Calculated properties

LAK predicts that RbCsMgBrCl3 (I4mm) (ε_biax = +3% in the (001) plane) has a strain-induced change in total energy of 7.528 meV/atom and an average in-plane stress (tensile positive) of 1.273 GPa.
DFT-r2SCAN gives α-B (R-3m) (uniaxial strain ε = -0.75% along [11-20]) a strain-induced change in total energy of 0.596 meV/atom and an axial stress under uniaxial loading (tensile positive) of -3.378 GPa.
HISS gives ordered Sr0.75Ca1.25As (C2) (under +1.12% shear between [010] and [001]) a strain-induced change in total energy of -0.995 meV/atom and a τ of 0.162 GPa.
DFT-HSE06 gives Ta2Nb7 (C2/m) (ε_biax = +2% in the (100) plane) (remark: doubtful) a strain-induced change in total energy of 3.242 meV/atom.
rVV10 predicts that Sb2S3 (P21/c) ((010) biaxial strain, ε∥ = +1.6%, ε⊥ = 0) has a strain-induced change in total energy of 2.972 meV/atom and an average in-plane stress (tensile positive) of 1.083 GPa.
PET-OMat-S (machine-learned potential) gives TaNbSi2C4 (P3m1) (-3% biaxial strain in the (10-10) plane) a strain-induced change in total energy of 27.64 meV/atom and an average in-plane stress (tensile positive) of -12.14 GPa.
DFT (LDA) gives Zn2SeTe (P-4m2) (+0.5% uniaxial strain along [001]) a strain-induced change in total energy of 0.048 meV/atom and an axial stress under uniaxial loading (tensile positive) of 0.244 GPa.
DFT (LDA) gives alpha-cristobalite GeO2 (ε_biax = +3% in the (110) plane) a strain-induced change in total energy of 3.272 meV/atom and an average in-plane stress (tensile positive) of 1.255 GPa.
PET-OMat-S (machine-learned potential) predicts that NaH3N3C3O3Cl (R3m) (ε_biax = -0.75% in the (0001) plane) has a strain-induced change in total energy of 0.289 meV/atom and an average in-plane stress (tensile positive) of -0.431 GPa.
r²SCAN+D3(BJ) predicts that ZrTiPt2Si2 (P-4m2) (ε_biax = -2.4% in the (100) plane) has a strain-induced change in total energy of 21.03 meV/atom and an average in-plane stress (tensile positive) of -8.236 GPa.
DFT-r2SCAN gives cotunnite HfO2 (Pnma) (uniaxial strain ε = -3% along [010]) a strain-induced change in total energy of 8.469 meV/atom and an axial stress under uniaxial loading (tensile positive) of -9.275 GPa.
r²SCAN+D3(BJ) gives wurtzite CdS (P63mc) (+1% uniaxial strain along [0001]) a strain-induced change in total energy of 0.473 meV/atom and an axial stress under uniaxial loading (tensile positive) of 0.647 GPa.
DFT-r2SCAN gives RbInSe (Cmcm) (uniaxial strain ε = +2% along [010]) a strain-induced change in total energy of 1.660 meV/atom and an axial stress under uniaxial loading (tensile positive) of 0.758 GPa.
DFT-r2SCAN gives CaCdCu4O6 (Pmm2) ((100) biaxial strain, ε∥ = +3%, ε⊥ = 0) (remark: doubtful: two programs disagree under PBEsol) a strain-induced change in total energy of 10.06 meV/atom.
PET-OMat-S (machine-learned potential) gives rock-salt ZrN (Fm-3m) (-1.2% uniaxial strain along [001]) a strain-induced change in total energy of 2.533 meV/atom and an axial stress under uniaxial loading (tensile positive) of -5.665 GPa.
r²SCAN+rVV10 gives CaGe3S4 (Pm) (+2.4% biaxial strain in the (010) plane, other dimensions held) a strain-induced change in total energy of 6.610 meV/atom and an average in-plane stress (tensile positive) of 1.989 GPa.
MACE-MPA-0 (machine-learned potential) predicts that Cd2Zn2S3Te (R3m) (ε_biax = -3% in the (0001) plane) has a strain-induced change in total energy of 11.52 meV/atom and an average in-plane stress (tensile positive) of -2.509 GPa.
r²SCAN+SOC gives TeO2 (C2) (ε_biax = +1.5% in the (100) plane) a strain-induced change in total energy of 1.288 meV/atom and an average in-plane stress (tensile positive) of 0.851 GPa.
DFT-PBEsol gives ScZrRuPt (F-43m) (ε_biax = +2% in the (001) plane) (remark: doubtful) a strain-induced change in total energy of 0.439 meV/atom.
DFT (LDA) predicts that Al3P2As (I-4m2) (+1.5% biaxial strain in the (001) plane, other dimensions held) has a strain-induced change in total energy of 5.360 meV/atom and an average in-plane stress (tensile positive) of 2.641 GPa.
EAM (force field) predicts that NiPt2Au9 (C2/m) (ε_biax = -1.5% in the (001) plane) has a strain-induced change in total energy of 5.257 meV/atom and an average in-plane stress (tensile positive) of -3.654 GPa.
DFT-HSE06 predicts that Ga3Al2AsSb4 (R3m) (uniaxial strain ε = -0.8% along [0001]) has a strain-induced change in total energy of 0.598 meV/atom and an axial stress under uniaxial loading (tensile positive) of -0.859 GPa.
optB88-vdW gives NbP2 (C2/m) (uniaxial strain ε = +1.2% along [010]) a strain-induced change in total energy of 1.542 meV/atom and an axial stress under uniaxial loading (tensile positive) of 2.459 GPa.
DFT-PBEsol gives Ba2YAg5S6 (C2/m) (ε_biax = +1% in the (010) plane) a strain-induced change in total energy of 1.532 meV/atom and an average in-plane stress (tensile positive) of 1.093 GPa.
vdW-DF2 gives Be2Hg2STe3 (Pmm2) (-1% biaxial strain in the (001) plane) a strain-induced change in total energy of 1.070 meV/atom and an average in-plane stress (tensile positive) of -0.583 GPa.
DFT-PBEsol gives AcScTeO6 (P312) (uniaxial strain ε = -2% along [0001]) a strain-induced change in total energy of 2.112 meV/atom and an axial stress under uniaxial loading (tensile positive) of -2.097 GPa.
DFT-r2SCAN predicts that K2AgSbO4 (I-4) (ε_biax = +2% in the (001) plane) has a strain-induced change in total energy of 3.517 meV/atom and an average in-plane stress (tensile positive) of 1.568 GPa.
DFT-PBEsol predicts that Zr2Pt2GaSb (I-42d) (ε = +2.4% along [110], all other strain components zero) has a strain-induced change in total energy of 8.411 meV/atom and an axial stress under uniaxial loading (tensile positive) of 5.411 GPa.
PET-OMat-S (machine-learned potential) gives Zr2Ti2GeSi (P4mm) (ε_biax = -1% in the (001) plane) a strain-induced change in total energy of 2.516 meV/atom and an average in-plane stress (tensile positive) of -2.265 GPa.
DFT-PBEsol gives Li3N (Pm-3m) (ε = +2% along [001], all other strain components zero) a strain-induced change in total energy of 1.885 meV/atom and an axial stress under uniaxial loading (tensile positive) of 2.088 GPa.
rVV10 gives Sn3SeS5 (P3m1) (ε_biax = +1.5% in the (0001) plane) a strain-induced change in total energy of 4.033 meV/atom and an average in-plane stress (tensile positive) of 1.743 GPa.
MEAM (force field) predicts that Cu3Au-type MnNi3 (uniaxial strain ε = -2% along [110]) has a strain-induced change in total energy of 3.032 meV/atom and an axial stress under uniaxial loading (tensile positive) of -4.429 GPa.